Simulation summary

beta-lithium orthotantalate, p-type transport by HSE06 with spin–orbit coupling -> Seebeck coefficient S at T = 900 K and doping concentration 1e+18 cm⁻³ 887 uV/K, Seebeck coefficient S at T = 900 K and doping concentration 1e+19 cm⁻³ 688 uV/K, Seebeck coefficient S at T = 900 K and doping concentration 1e+20 cm⁻³ 490 uV/K, Seebeck coefficient S at T = 900 K and doping concentration 1e+21 cm⁻³ 294 uV/K
thulium pentaphosphide (#11), n-type carriers by HSE06 -> Seebeck coefficient S at T = 900 K and doping concentration 1e+18 cm⁻³ -342 uV/K, Seebeck coefficient S at T = 900 K and doping concentration 1e+19 cm⁻³ -359 uV/K, Seebeck coefficient S at T = 900 K and doping concentration 1e+20 cm⁻³ -179 uV/K